First-principles data

tetragonal MoCuAl₄ (space group P4/mmm), Co on the Cu site (Co_Cu), 1-in-4 replacement by HISS => electronic DOS in a window of about ±0.4 eV centered on the Fermi energy 0.394 states/eV per atom
orthorhombic MnCoFe₆Ni₁₆ (space group Cmmm) by DFT-PBEsol => electronic DOS in a window of about ±0.4 eV centered on the Fermi energy 0.989 states/eV per atom, spin polarisation of the electronic states near the Fermi level -38.05 %, shear modulus (VRH average) 106.2 GPa, isotropic Young's modulus in the Voigt–Reuss–Hill (VRH) scheme 273.9 GPa, frequency of the highest optical mode at Γ in the computed cell 321.2 1/cm, maximum local spin moment 2.800 μ_B
cubic Cu₇Al (space group Fm3̄m), neutral Al-on-Cu antisite (Al_Cu) (next to 2 Al and 10 Cu), calculated in a cell of 32 atoms by DFT-PBEsol => electronic DOS in a window of about ±0.4 eV centered on the Fermi energy 0.300 states/eV per atom
monoclinic Y₂CrMnO₆ (space group P2₁/c) by DFT-r2SCAN (remark: not the ground state) => net magnetization 0.7 Bohr magnetons per atom
orthorhombic ScPdAg (space group Cmcm), neutral Ag-on-Pd antisite (Ag_Pd), pure-element reservoirs, 36-atom supercell by MS-B86bl (remark: doubtful: it includes the strain energy of another functional's geometry) => energy of formation 1.2 eV
CoMn2TiO6 (space group R3), Sn substituting for Mn (site 1 of 2), 1 in 8 by DFT-HSE06 (remark: doubtful: it includes the strain energy of another functional's geometry) => substitution energy E_sub 0.4 eV
rhombohedral PtPd₄Se₈ (space group R3̄m) by rev-vdW-DF2 => electronic DOS in a window of about ±0.4 eV centered on the Fermi energy 0.424 states/eV per atom
tetragonal Hf₃Zr₂CN₄ (space group I4/mmm) by DFT-PBEsol => E_f -1.7 eV per atom
CsCl-type VRu by r²SCAN+SOC => electronic DOS in a window of about ±0.2 eV centered on the Fermi energy 1.556 states/eV per atom, average vF 3.160 10⁵ m/s
tetragonal SrMg₂Ir₄Si₄ (space group I4̄2m), Ni on the Si site (Ni_Si), 1-in-12 replacement by DFT-PBEsol => a-axis length 6.997 Å, cell parameter along the c axis 7.984 Å, average nearest-neighbor distance at the 4-coordinate dopant site 2.439 Å, per-atom volume change ΔV/V0 0.140 %
tetragonal Ca₈Y (space group I4/mmm), neutral interstitial O (Oᵢ), Ca-rich environment, 27 atoms per supercell by DFT-r2SCAN => energy of formation -5.7 eV
Pt4CuSn (space group C2/m), (100) surface, 8.8 Å film by DFT-PBEsol => workfunction 5.2 eV